Calculated properties

Sn7Ge (space group Cm) by r²SCAN+SOC → atomic volume 33.6 A^3/atom